Simulation summary

| compound | method | remark | result |
|---|---|---|---|
| amorphous (Ta2O5)0.053(TeO2)0.947 | r²SCAN+rVV10 | a learned potential made the glass | mass density ρ_m 5.871 g/cm³; E-modulus 49.738 GPa; mean coordination of the cations 4.301; mean bond length 1.971 angstrom; formation energy -1.311 eV/atom |
| amorphous Al63Hf20Mg11Si6 oxynitride with 8% N | r²SCAN+rVV10 | a learned potential made the glass | mass density ρ_m 4.786 g/cm³; E-modulus 152.415 GPa; mean coordination of the cations 4.866; mean bond length 1.910 angstrom; formation energy -3.128 eV/atom |
| amorphous (La2O3)0.37(ZrO2)0.63 | r²SCAN+rVV10 | a learned potential made the glass | mass density ρ_m 5.904 g/cm³; E-modulus 101.649 GPa; mean coordination of the cations 6.577; mean bond length 2.328 angstrom; formation energy -3.723 eV/atom |
| amorphous Ge28Se53S19 (at.%) | r²SCAN+rVV10 | a learned potential made the glass | dens. 3.77 g/cm³ |
| amorphous (ZrO2)0.84(TiO2)0.16 | r²SCAN+rVV10 | a learned potential made the glass | dens. 5.26 g/cm³ |
| amorphous Co64Mo9B27 (at.%) | r2SCAN meta-GGA | a learned potential made the glass | dens. 8.38 g/cm³ |
| amorphous Zn69Hf26Si5 oxide | r²SCAN+rVV10 | a learned potential made the glass | mass density ρ_m 6.621 g/cm³; E-modulus 96.419 GPa; mean coordination of the cations 4.670; mean bond length 2.008 angstrom; formation energy -2.348 eV/atom |
| amorphous Ge22S78 (at.%) | r²SCAN+rVV10 | a learned potential made the glass | dens. 2.39 g/cm³ |
| amorphous Fe55Co16B29 (at.%) | r2SCAN meta-GGA | a learned potential made the glass | mass density ρ_m 7.379 g/cm³; mean coordination number ⟨r⟩ 12.025; mean bond length 2.404 angstrom; formation energy -0.028 eV/atom |
| amorphous Mg54Si46 oxynitride with 39% N | a learned potential | - | ρ_mass 2.824 g/cm³; atomic number density ρ_0 84.651 atoms/nm³; average cation CN 4.423 |
| amorphous Ge60Ta40 oxide | r²SCAN+rVV10 | a learned potential made the glass | dens. 5.36 g/cm³ |
| amorphous (Y2O3)0.305(SiO2)0.582(Al2O3)0.113 | a learned potential | - | ρ_mass 3.732 g/cm³; atomic number density ρ_0 74.737 atoms/nm³; average cation CN 5.190 |
| amorphous In61Al39 oxide | r²SCAN+rVV10 | a learned potential made the glass | dens. 5.58 g/cm³ |
| amorphous Fe75Ta16W9 (at.%) | r2SCAN meta-GGA | a learned potential made the glass | dens. 11.0 g/cm³ |
| amorphous Zr79Si8B13 (at.%) | r2SCAN meta-GGA | a learned potential made the glass | mass density ρ_m 6.193 g/cm³; mean coordination number ⟨r⟩ 11.833; mean bond length 3.063 angstrom; formation energy -0.168 eV/atom |
| amorphous (Bi2O3)0.447(ZrO2)0.374(Ta2O5)0.179 | r²SCAN+rVV10 | a learned potential made the glass | dens. 7.85 g/cm³ |